First-principles data

Crystal & Symmetry & Theory & Formation energy [eV per atom] \\
\hline
sulfur tetrachloride & P3m1, No. 156 & rev-vdW-DF2 & -0.23 \\
nickel ruthenium fluoride (NiRuF$_6$) & R$\bar{3}$, No. 148 & DFT-PBE & -1.72 \\
Tl6SnI10 & P-31c & r2SCAN+rVV10 & -0.64 \\
TaNi2Be & Fm-3m & DFT-r2SCAN & -0.23 \\
intermetallic Mn$_2$Ru & Pnma, No. 62 & DFT-r2SCAN & -0.09 \\
Sr$_2$CoSbO$_6$ & C2/m, No. 12 & r2SCAN+U & -2.29 \\
Ba$_2$ZnO$_2$Te & P4/mmm, No. 123 & r2SCAN+rVV10 & -2.18 \\
thorium platinum silicide (Th$_2$Pt$_3$Si$_5$) & Ibam, No. 72 & DFT-r2SCAN & -0.98 \\